Task: estimate the r2SCAN result for NbS (niobium(II) sulfide) [#187].
Answer: bulk modulus 189 GPa

Q: What does r2SCAN give for PbNd2Si2S8 [Cc]?
A: The bulk modulus is 45 GPa.